CuAg$_9$ (1 0 1) surface (P4/mmm, #123), 11.3 Å thick film
functional: BEEF-vdW
DOS within ~0.2 eV of E$_F$: 0.290 states/eV per atom

Lu$_2$Si$_2$O$_7$ (P2$_1$/m, #11), neutral vacant oxygen site ($\mathrm{Va_{O}}$) (site 5 of 5), 44-atom supercell, referenced to the pure elements
functional: MS1
remark: doubtful: it includes the strain energy of another functional's geometry
formation enthalpy: 5.9 eV